At the r²SCAN+rVV10 level, CoLaGe3 (I4mm, tetragonal) shows a ratio of the two largest principal plasma energies (smaller/larger) of 0.94, a solar-weighted absorptance of a planar surface of 44 %, a light transmittance τ_v of a layer of thickness 10 nm under daylight illumination of 18 %, a −ε_1/ε_2 at 633 nm of 0.00, a 633 nm reflectivity of 58 % and a reflectance difference between polarizations at 633 nm of 0 points.

At the r2SCAN level, Al13Ba7 (P-3m1, trigonal) shows a ratio of the two largest principal plasma energies (smaller/larger) of 1, a solar-weighted absorptance of a planar surface of 41 %, a light transmittance τ_v of a layer of thickness 10 nm under daylight illumination of 21 %, a −ε_1/ε_2 at 800 nm of 0.16, a 800 nm reflectivity of 59 % and a reflectance difference between polarizations at 800 nm of 4 points.

According to r2SCAN, Hf2SnN MAX phase (P63/mmc) has a ratio of the two largest principal plasma energies (smaller/larger) of 1, a solar-weighted absorptance of a planar surface of 38 %, a light transmittance τ_v of a layer of thickness 10 nm under daylight illumination of 21 %, a −ε_1/ε_2 at 633 nm of 0.00, a 633 nm reflectivity of 50 % and a reflectance difference between polarizations at 633 nm of 1 points.

At the r2SCAN level, Zr3S4 (Cmmm) shows a ratio of the two largest principal plasma energies (smaller/larger) of 0.81, a solar-weighted absorptance of a planar surface of 37 %, a light transmittance τ_v of a layer of thickness 200 nm under daylight illumination of 0.00 %, a −ε_1/ε_2 at 555 nm of 1.10, a 555 nm reflectivity of 57 % and a reflectance difference between polarizations at 555 nm of 13 points.

According to r2SCAN, Ga3PdSc3 (C2/m, monoclinic) has a ratio of the two largest principal plasma energies (smaller/larger) of 0.63, a solar-weighted absorptance of a planar surface of 44 %, a light transmittance τ_v of a layer of thickness 10 nm under daylight illumination of 34 %, a −ε_1/ε_2 at 633 nm of 0.19, a 633 nm reflectivity of 52 % and a reflectance difference between polarizations at 633 nm of 7 points.

According to r2SCAN, TlHo5Te4 (I4/m) has a ratio of the two largest principal plasma energies (smaller/larger) of 0.87, a solar-weighted absorptance of a planar surface of 57 %, a light transmittance τ_v of a layer of thickness 200 nm under daylight illumination of 0.00 %, a −ε_1/ε_2 at 555 nm of 0.00, a 555 nm reflectivity of 38 % and a reflectance difference between polarizations at 555 nm of 4 points.

At the r²SCAN+rVV10 level, Ti2HfN2 (Immm, orthorhombic) shows a ratio of the two largest principal plasma energies (smaller/larger) of 0.83, a solar-weighted absorptance of a planar surface of 46 %, a light transmittance τ_v of a layer of thickness 10 nm under daylight illumination of 23 %, a −ε_1/ε_2 at 633 nm of 0.00, a 633 nm reflectivity of 50 % and a reflectance difference between polarizations at 633 nm of 5 points.

At the r2SCAN level, Al3Ta4 (P6/mmm, hexagonal) shows a ratio of the two largest principal plasma energies (smaller/larger) of 1, a solar-weighted absorptance of a planar surface of 39 %, a light transmittance τ_v of a layer of thickness 10 nm under daylight illumination of 17 %, a −ε_1/ε_2 at 633 nm of 0.00, a 633 nm reflectivity of 53 % and a reflectance difference between polarizations at 633 nm of 6 points.

At the r2SCAN level, IrZr2 (I4/mcm, tetragonal) shows a ratio of the two largest principal plasma energies (smaller/larger) of 1, a solar-weighted absorptance of a planar surface of 41 %, a light transmittance τ_v of a layer of thickness 10 nm under daylight illumination of 21 %, a −ε_1/ε_2 at 633 nm of 0.00, a 633 nm reflectivity of 55 % and a reflectance difference between polarizations at 633 nm of 3 points.

At the r²SCAN+rVV10 level, lead dioxide (Pnma, orthorhombic) (remark: only rough, in a semimetal) shows a ratio of the two largest principal plasma energies (smaller/larger) of 0.90.

At the r2SCAN level, Zn3Fe2 (I4/mmm, tetragonal) shows a ratio of the two largest principal plasma energies (smaller/larger) of 1, a solar-weighted absorptance of a planar surface of 34 %, a light transmittance τ_v of a layer of thickness 10 nm under daylight illumination of 30 %, a −ε_1/ε_2 at 633 nm of 0.41, a 633 nm reflectivity of 60 % and a reflectance difference between polarizations at 633 nm of 7 points.

According to r²SCAN+rVV10, Co3ZrB2 (P6/mmm, hexagonal) has a ratio of the two largest principal plasma energies (smaller/larger) of 0.43, a solar-weighted absorptance of a planar surface of 39 %, a light transmittance τ_v of a layer of thickness 10 nm under daylight illumination of 22 %, a −ε_1/ε_2 at 633 nm of 0.22, a 633 nm reflectivity of 62 % and a reflectance difference between polarizations at 633 nm of 6 points.

According to r2SCAN, PtZr2Si2 (Immm, orthorhombic) has a ratio of the two largest principal plasma energies (smaller/larger) of 0.87, a solar-weighted absorptance of a planar surface of 48 %, a light transmittance τ_v of a layer of thickness 10 nm under daylight illumination of 27 %, a −ε_1/ε_2 at 633 nm of 0.00, a 633 nm reflectivity of 49 % and a reflectance difference between polarizations at 633 nm of 13 points.

At the r2SCAN level, Sc4BiTe3 (I4/mmm, tetragonal) shows a ratio of the two largest principal plasma energies (smaller/larger) of 1, a solar-weighted absorptance of a planar surface of 58 %, a light transmittance τ_v of a layer of thickness 10 nm under daylight illumination of 52 %, a −ε_1/ε_2 at 633 nm of 0.00, a 633 nm reflectivity of 26 % and a reflectance difference between polarizations at 633 nm of 1 points.

According to r2SCAN, CoTbSi3 (I4mm, tetragonal) has a ratio of the two largest principal plasma energies (smaller/larger) of 1, a solar-weighted absorptance of a planar surface of 43 %, a light transmittance τ_v of a layer of thickness 200 nm under daylight illumination of 0.00 %, a −ε_1/ε_2 at 555 nm of 0.00, a 555 nm reflectivity of 55 % and a reflectance difference between polarizations at 555 nm of 5 points.

At the r2SCAN level, Cr2AgTe4 (Fd-3m, cubic) shows a ratio of the two largest principal plasma energies (smaller/larger) of 1, a solar-weighted absorptance of a planar surface of 63 %, a light transmittance τ_v of a layer of thickness 10 nm under daylight illumination of 45 %, a −ε_1/ε_2 at 633 nm of 0.00, a 633 nm reflectivity of 31 % and a reflectance difference between polarizations at 633 nm of 0 points.

According to r2SCAN, SnZnNi6 (P-6m2, hexagonal) has a ratio of the two largest principal plasma energies (smaller/larger) of 0.66, a solar-weighted absorptance of a planar surface of 34 %, a light transmittance τ_v of a layer of thickness 10 nm under daylight illumination of 24 %, a −ε_1/ε_2 at 633 nm of 0.43, a 633 nm reflectivity of 65 % and a reflectance difference between polarizations at 633 nm of 5 points.

According to r2SCAN, mu-Fe6Ta7 has a ratio of the two largest principal plasma energies (smaller/larger) of 1, a solar-weighted absorptance of a planar surface of 37 %, a light transmittance τ_v of a layer of thickness 10 nm under daylight illumination of 16 %, a −ε_1/ε_2 at 633 nm of 0.02, a 633 nm reflectivity of 61 % and a reflectance difference between polarizations at 633 nm of 3 points.

According to r2SCAN, Cu3NiLi (Cmcm, orthorhombic) has a ratio of the two largest principal plasma energies (smaller/larger) of 0.98, a solar-weighted absorptance of a planar surface of 30 %, a light transmittance τ_v of a layer of thickness 200 nm under daylight illumination of 0.00 %, a −ε_1/ε_2 at 555 nm of 0.70, a 555 nm reflectivity of 66 % and a reflectance difference between polarizations at 555 nm of 2 points.

According to r²SCAN+rVV10, BiGa2Sb (I-42d, tetragonal) (remark: only rough, in a semimetal) has a ratio of the two largest principal plasma energies (smaller/larger) of 0.97.

According to r2SCAN, Au5Pd2Ba5 (C2/m, monoclinic) has a ratio of the two largest principal plasma energies (smaller/larger) of 0.91, a solar-weighted absorptance of a planar surface of 52 %, a light transmittance τ_v of a layer of thickness 10 nm under daylight illumination of 45 %, a −ε_1/ε_2 at 633 nm of 0.08, a 633 nm reflectivity of 43 % and a reflectance difference between polarizations at 633 nm of 21 points.

At the r2SCAN level, CuPt7 (Fm-3m, cubic) shows a ratio of the two largest principal plasma energies (smaller/larger) of 1, a solar-weighted absorptance of a planar surface of 20 %, a light transmittance τ_v of a layer of thickness 10 nm under daylight illumination of 19 %, a −ε_1/ε_2 at 532 nm of 1.13, a 532 nm reflectivity of 75 % and a reflectance difference between polarizations at 532 nm of 0 points.

At the r²SCAN+rVV10 level, Sc7P3 (P6_3mc, hexagonal) shows a ratio of the two largest principal plasma energies (smaller/larger) of 0.59, a solar-weighted absorptance of a planar surface of 50 %, a light transmittance τ_v of a layer of thickness 10 nm under daylight illumination of 43 %, a −ε_1/ε_2 at 633 nm of 0.14, a 633 nm reflectivity of 51 % and a reflectance difference between polarizations at 633 nm of 1 points.

At the r2SCAN level, TiNiP2 (Pnma) shows a ratio of the two largest principal plasma energies (smaller/larger) of 0.73, a solar-weighted absorptance of a planar surface of 46 %, a light transmittance τ_v of a layer of thickness 200 nm under daylight illumination of 0.00 %, a −ε_1/ε_2 at 555 nm of 0.00, a 555 nm reflectivity of 48 % and a reflectance difference between polarizations at 555 nm of 3 points.

At the r2SCAN level, AlPd2 (Pnma, orthorhombic) shows a ratio of the two largest principal plasma energies (smaller/larger) of 0.89, a solar-weighted absorptance of a planar surface of 35 %, a light transmittance τ_v of a layer of thickness 200 nm under daylight illumination of 0.00 %, a −ε_1/ε_2 at 555 nm of 0.61, a 555 nm reflectivity of 62 % and a reflectance difference between polarizations at 555 nm of 7 points.

According to r2SCAN, HgHf2 (I4/mmm, tetragonal) has a ratio of the two largest principal plasma energies (smaller/larger) of 1, a solar-weighted absorptance of a planar surface of 49 %, a light transmittance τ_v of a layer of thickness 10 nm under daylight illumination of 22 %, a −ε_1/ε_2 at 350 nm of 0.15, a 350 nm reflectivity of 52 % and a reflectance difference between polarizations at 350 nm of 5 points.

At the r2SCAN level, Zn2Mg4La (Cmmm, orthorhombic) shows a ratio of the two largest principal plasma energies (smaller/larger) of 0.88, a solar-weighted absorptance of a planar surface of 30 %, a light transmittance τ_v of a layer of thickness 10 nm under daylight illumination of 23 %, a −ε_1/ε_2 at 633 nm of 0.58, a 633 nm reflectivity of 67 % and a reflectance difference between polarizations at 633 nm of 7 points.

At the r²SCAN+rVV10 level, Nb2Zr2C3 (C2/m, monoclinic) shows a ratio of the two largest principal plasma energies (smaller/larger) of 0.75, a solar-weighted absorptance of a planar surface of 49 %, a light transmittance τ_v of a layer of thickness 10 nm under daylight illumination of 28 %, a −ε_1/ε_2 at 633 nm of 0.00, a 633 nm reflectivity of 48 % and a reflectance difference between polarizations at 633 nm of 2 points.

At the r2SCAN level, ordered W0.5Mo0.5 (Cmmm, orthorhombic) shows a ratio of the two largest principal plasma energies (smaller/larger) of 0.99, a solar-weighted absorptance of a planar surface of 36 %, a light transmittance τ_v of a layer of thickness 200 nm under daylight illumination of 0.00 %, a −ε_1/ε_2 at 555 nm of 0.00, a 555 nm reflectivity of 58 % and a reflectance difference between polarizations at 555 nm of 0 points.

According to r2SCAN, GaSc2As (Cmcm, orthorhombic) has a ratio of the two largest principal plasma energies (smaller/larger) of 0.91, a solar-weighted absorptance of a planar surface of 54 %, a light transmittance τ_v of a layer of thickness 200 nm under daylight illumination of 0.00 %, a −ε_1/ε_2 at 555 nm of 0.00, a 555 nm reflectivity of 46 % and a reflectance difference between polarizations at 555 nm of 14 points.

According to r2SCAN, Ti5Si3N (P6_3/mcm, hexagonal) has a ratio of the two largest principal plasma energies (smaller/larger) of 0.74, a solar-weighted absorptance of a planar surface of 47 %, a light transmittance τ_v of a layer of thickness 10 nm under daylight illumination of 24 %, a −ε_1/ε_2 at 633 nm of 0.00, a 633 nm reflectivity of 52 % and a reflectance difference between polarizations at 633 nm of 6 points.

According to r²SCAN+rVV10, InSr3Li (Cmcm, orthorhombic) has a ratio of the two largest principal plasma energies (smaller/larger) of 0.91, a solar-weighted absorptance of a planar surface of 43 %, a light transmittance τ_v of a layer of thickness 10 nm under daylight illumination of 53 %, a −ε_1/ε_2 at 633 nm of 0.81, a 633 nm reflectivity of 58 % and a reflectance difference between polarizations at 633 nm of 2 points.